Calculated properties

With optB88-vdW, we obtain for the (001) surface of HfO2 (space group Pbca) (5.1 Å film) (remark: doubtful: it includes the strain energy of another functional's geometry) a specific surface energy of 2.00 J/m2. With PBE, we obtain for ordered Cd0.5Zn0.5Se0.5Te0.5 (space group P3m1, trigonal) an E_f of -0.49 eV per atom. Calculations on a neutral Ga vacancy (site 2 of 4) in Ga4Al2N5P (space group P3m1) (36-atom cell) with LDA yield a density of electronic states g(E) within roughly 0.4 eV on either side of the Fermi level of 0.166 states/eV per atom. Calculations on a Na3As-type rubidium arsenide(0001) slab (space group P63/mmc, hexagonal) (16.3 Å film) with WC (remark: doubtful: the gap is so narrow that the bands may be crossed or inverted) yield a calculated minimum direct band gap of 0.217 eV. Calculations on ZnCd4MgS6 (space group Pm, monoclinic) with LDA yield an E_f of -0.84 eV per atom. Calculations on a (111) thin film of indium (about 8 Å thick, with Ti for the outermost In) with PBE yield a spin polarisation of the electronic states near the Fermi level of 50.06 % and a largest local spin magnetic moment μ_spin of 1.448 μB. With PBE, we obtain for a two-dimensional (2D) nanosheet of SnHfSe2Te2 (space group P2/m, monoclinic) (1 layer) a vacuum work function of 5.62 eV. Calculations on Ir substituting for Ru in LaRu4P12 (space group Im-3) (1 in 8) with vdW-DF-C09 yield a density of electronic states g(E) within roughly 0.4 eV on either side of the Fermi level of 0.186 states/eV per atom. Calculations on a beta-platinum(II) iodide(110) slab (10.3 Å film) with PBEsol yield a specific surface energy of 0.24 J/m2. Calculations on a MnP-type tungsten phosphide(100) slab (5.8 Å film) with PBE yield a specific surface energy of 2.19 J/m2. With PBE, we obtain for GaAl2B3P6 (space group Cm, monoclinic) (remark: doubtful) an average electron effective mass of 0.34 mₑ. With PBE+D3(BJ), we obtain for a sheet of ScBi2SbTe6 (space group Cm) (1 layer) (remark: doubtful) an IP of 4.97 eV.